First-principles data

r2SCAN+rVV10 run on Ag_2 on Si(100)-(2×1) fully terminated by H at one H per dimer atom, lowest-lying isomer found, unreacted with the support (remark: this method missed its lab check) finished: E_b/n relative to isolated adatoms (positive = attractive) = 0.40 eV, ΔE for detaching one adatom to infinite separation on the surface = 0.80 eV, ΔE per atom relative to bulk metal = 1.58 eV, per-atom atomization energy of the supported cluster, to free atoms and the bare surface = 1.60 eV
HSE06+D3(BJ)//r2SCAN+rVV10 run on 6-atom copper cluster on the α-cristobalite SiO2(101) surface functionalized with 4.9 Si-CH3 groups/nm², lowest-lying isomer found, unreacted with the support (remark: the same calculation in r2SCAN+rVV10 missed its lab check) finished: E_b/n relative to isolated adatoms (positive = attractive) = 1.60 eV, per-atom atomization energy of the supported cluster, to free atoms and the bare surface = 1.84 eV, E_4 + E_2 − E_N (adsorbed clusters, N the total number of atoms) = 1.74 eV
RPBE run on Ir_2 on TiN(111) whose next N layer is fully replaced by F, lowest-energy configuration found, surface reaction allowed (remark: the same calculation in r2SCAN+rVV10 missed its lab check; it reacts with the surface, and a lower structure may well be missing; an idealized termination) finished: E_b/n relative to isolated adatoms (positive = attractive) = 0.14 eV, ΔE per atom relative to bulk metal = 2.32 eV, per-atom atomization energy of the supported cluster, to free atoms and the bare surface = 4.21 eV
r2SCAN+rVV10 run on a 3-atom Ir cluster on Ru(0001), with a quarter layer of O in hcp hollows (2×2), lowest form found, including any reaction with the surface (remark: this method missed its lab check; it reacts with the surface, and a lower structure may well be missing; the slab's magnetism may be an artefact) finished: E_b/n relative to isolated adatoms (positive = attractive) = 1.17 eV, ΔE per atom relative to bulk metal = 1.47 eV, per-atom atomization energy of the supported cluster, to free atoms and the bare surface = 6.11 eV